PBEsol ΔSCF on r²SCAN+rVV10 geometries run on hydroxylated (001) face of anatase-phase TiO2 bearing 4.7 terminal OH groups per square nanometer, N atom (bonded to 2 H and C, and to Ti of the surface) of intact adsorbed aniline, at a coverage of 0.78/nm² (remark: not checked against measurements; the real surface's full reconstruction is left out) finished: N 1s CLS vs. N bonded to 2 H and C in gaseous benzenamine = 0.30 eV
DLPNO-CCSD(T)/CBS//B3LYP-D4 plus ωB97M-V/SMD solvation with no outer waters and a literature proton hydration energy run on conversion of aqueous [Hf(HPO4)(H2O)6]²⁺ to [Hf(HPO4)(OH)(H2O)4]⁺ and H⁺ accompanied by loss of one H2O, ligand, in any protonation state: phosphate (remark: the same calculation in ωB97M-V/SMD missed its lab check; the method's mean absolute error on like measurements is 4.4 log units) finished: −log₁₀ Ka (T = 25 °C) = -4.9
r²SCAN+rVV10//rev-vdW-DF2 run on the reaction Ru(Me-amd)2(CO)2* → Ru(CH3NC(CH3)NCH2)(Me-amd)(CO)2* + H* on Ru(0001) precovered with 5.0 CH3 per nm², 1.59 nm² cell, Me-amd: N,N'-dimethylacetamidinate (remark: the same calculation in rev-vdW-DF2 missed its lab check on clean surfaces' barriers) finished: Ea from the adsorbed reactant = 0.61 eV
r²SCAN on HSE06 geometries run on gallium nitride, (As_N–Cd_Ga) defect complex, charge 0, spin 1/2, about Cs symmetry, nucleus: Ga with 4 N at 1.91 to 1.97 Å, 3.31 Å from the atom with the most spin (remark: the isotropic part lacks core polarization; in a test radical the isotropic part was over 25% off the all-electron value) finished: Fermi contact term for ⁶⁹Ga = -10.4 MHz, axial hyperfine coupling constant b of ⁶⁹Ga (with A∥ = a + 2b) = 0.32 MHz
r²SCAN with a full core hole run on amorphous In-Ga oxide (In:Ga = 1:1), O atom (neighbours Ga at 1.90 Å (which has 5 O), In at 2.13 Å (5 O), In at 2.14 Å (6 O), In at 2.38 Å (7 O)), defect-free, quenched sample 8, 1 eV broadening, energy scale calibrated to ZnO's measured peak (remark: not checked against measurements; a learned potential made the glass) finished: X-ray absorption cross-section σ at O K-edge peak 1 of 2 = 1.13 Mb, oxygen K-edge photoabsorption cross section at peak 2 of 2 = 0.85 Mb
r²SCAN+rVV10 run on wurtzite AlN with Y on 16.7% of the cation sites, with the dopants filling whole columns along c, stress-free, Al40Y8N48 cell, lowest unconstrained path found for polarization reversal in 48 formula units finished: V/N_cation at the transition state = 23.13 Å³, transition-state c/a ratio = 1.572, theoretical Eg (at the transition state) = 3.19 eV
r²SCAN+rVV10 run on layered hexagonal (held flat) Al0.67Sc0.33N with Ca on 8.33% of the cation sites and Ti on 8.33% of the cation sites, stress-free, one quasi-random Al24Sc16Ti4Ca4N48 cell finished: CN_eff(Al) = 4.4, average bond length lav of Al = 1.983 Å, CN_eff(Sc) = 4.8, average bond length lav of Sc = 2.125 Å, CN_eff(Ti) = 4.7, average bond length lav of Ti = 2.012 Å
rev-vdW-DF2 run on the reaction HCOOH* → COOH* + H* on Rh(111) precovered with 1.9 acac per nm², 1.57 nm² cell, acac: acetylacetonate (remark: this method missed its lab check on clean surfaces' barriers; any barrier to entering the layer is left out) finished: transition-state energy relative to the gas-phase reactant = -0.41 eV
HSE06 on r²SCAN geometries run on cubic BN (F-43m) with Cd on 6.25% of the B sites (5.3×10²¹ cm⁻³), periodic array of neutral dopants, at the undoped r2SCAN lattice, no spin-orbit coupling (remark: not checked against measurements; its carriers are neither clearly free nor bound) finished: change in CBM energy due to doping, with the host atom cores as reference = 0.321 eV, CBM spectral weight = 86 %, Cd contribution to the conduction band minimum = 13 %, CBM spin splitting (minority − majority) = 0.027 eV
r²SCAN run on baddeleyite-type hafnium oxide, (Mg_Hf–V_O) defect complex, oxygen site having 3 hafnium neighbours, mean distance 2.08 Å, excess of spin-up over spin-down worth 0 μB at charge +2 and 1 μB at charge +1 (remark: one charge is never the lowest (negative U); such energies were too low in their lab check) finished: photon energy of vertical emission on electron capture at charge +2, if radiative = 0.61 eV
r²SCAN run on silicon in Fd-3m, #227, Mn interstitial at the 90° Shockley partial dislocation, Burgers vector 1/6⟨112⟩, line along ⟨110⟩, glide plane (111), core structure: glide set, with the double-period reconstruction, one defect per 15.4 Å of line (remark: not checked against measurements) finished: ε(+1/0) − E_VBM,bulk at the core = 0.54 eV, charge transition level ε(+2/+1) in the bulk, relative to the VBM = 0.04 eV, charge transition level ε(+1/0) in the bulk, relative to the VBM = 0.47 eV
rev-vdW-DF2 run on β-Si3N4(0001) covered with NH2 (6.0 nm⁻²) and NH (6.0 nm⁻²), band of the rock of NH2 bonded to Si (4 modes per cell) at the reacting site before the step Ru(chd)(CO)3 → Ru(chd)(CO)2* + CO (chd = 1,3-cyclohexadiene), slab model with a cell area of 1.5 nm² (remark: not checked against measurements; less sure, as it couples to atoms that were held) finished: infrared band strength per cell for out-of-plane polarisation = 5.0 km/mol
HSE06 run on hexagonal La2O3 in P-3m1, Cr on La's site, charge 0, spin 3/2, about Cs symmetry, nucleus: O with 1 Cr at 1.86 Å and 3 La at 2.37 to 2.39 Å, 1.86 Å from the atom with the most spin finished: oxygen-17 hyperfine interaction tensor eigenvalue closest to zero = -2.10 MHz, ¹⁷O A-tensor eigenvalue of intermediate magnitude = -2.79 MHz, ¹⁷O principal hyperfine coupling constant (largest in magnitude) = 8.31 MHz, core-polarisation term of the isotropic ¹⁷O HFCC = 1.00 MHz
PBEsol run on Ni3Al in Pm-3m, L12 structure, in tension along [100], other stresses relaxed finished: lateral strain normal to both the tensile axis and [010] at 1% elongation = -0.4 %, lateral strain normal to both the tensile axis and [010] at 2.5% elongation = -0.9 %, lateral strain normal to both the tensile axis and [010] at 5% elongation = -1.7 %, lateral strain normal to both the tensile axis and [010] at 7.5% elongation = -2.4 %, lateral strain normal to both the tensile axis and [010] at 10% elongation = -3.0 %
B3LYP-D4/C-PCM run on fourth transition state in the aqueous oxidation of the Si-Si bond of SiF3-SiF3 (a cluster model of silicon) by H2O2, 3 further explicit waters, etchant at 1 mol/L, multistep oxidation; at this point: Si-O forms and H transfer finished: Si(central)–Si(leaving) bond length = 2.342 Å, imaginary frequency magnitude = 342 cm^-1, bond-forming Si–O distance = 2.520 Å, ∠(incoming group···central atom–leaving group) = 71 degrees
RPBE at r²SCAN's lattice run on zinc-blende GaP in F-43m, Si on Ga's site next to Si on Ga's site, charge 0, Cs symmetry (remark: the structure may be metastable in r2SCAN) finished: mean Si–P distance (3 P neighbours) at the defect Si with the shorter distance to its nearest P, 64-site cell, 1 k-point = 2.262 Å, mean distance from Si to 3 P neighbours for the defect's Si with the longer distance to its nearest P, 64-site cell, one k-point = 2.276 Å